DFT results

GLLB-SC run on Zn3S2Te [I-4m2, no. 119] finished: mean electron effective mass = 0.16 electron masses
DFT-r2SCAN run on AgCuSn [Pmc21, no. 26] finished: density = 8.645 g/cm³, mean distance to the nearest neighbour = 2.633 Å, lattice constant a = 3.188 Å, lattice constant b = 4.790 Å, lattice constant c = 7.300 Å, mean distance from the Cu site to its 7 nearest neighbours = 2.680 Å
MACE-MPA-0 (machine-learned potential) run on HfTiNiSi3 [Amm2, no. 38] finished: formation energy = -0.55 eV per atom
optB88-vdW run on BaMgAl3 [I-4m2, no. 119], -1% [100] uniaxial strain finished: volume = 25.4 Å³ per atom
rSCAN run on ScSeCl [F-43m, no. 216] finished: hole mass (harmonic mean over directions) = 0.547 m_e
MACE-MPA-0+D3(BJ) (machine-learned potential) run on ScGeNO2 [Imma] finished: volume = 10.0 Å³ per atom
DFT (LDA) run on SrYAl3Ga [R3m, no. 160] finished: volume = 20.3 Å³ per atom
WC run on Mg2ZnS3 [P-3m1, no. 164] (remark: doubtful: it includes the strain energy of another functional's geometry) finished: formation energy = -1.19 eV per atom
DFT-HSE06 run on Na2InGaH4 [Amm2, no. 38], +0.8% [001] uniaxial strain (remark: without LO-TO splitting) finished: highest zone-center phonon frequency = 1645 cm⁻¹
DFT (LDA) run on ZrTiAs [I4/mmm], at 15 GPa finished: volume = 15.5 Å³ per atom
DFT-r2SCAN run on Ge3TiO8 [P2/m, no. 10] finished: elastic Debye temperature = 778.0 K
DFT (LDA) run on MgIn2O4 (magnesium indate) [R3m, no. 160] finished: theoretical band gap = 1.27 eV